Formula  Case  Theory  Distance between the closest pair of gallium and fluorine atoms [angstrom]  Gallium–nitrogen distance [angstrom]
gaseous GaF3(NHMe2)⁻  doublet, in loosely held pieces, anion of: (dimethylamine)trifluorogallium  ωB97X-D3(BJ)  1.825  3.910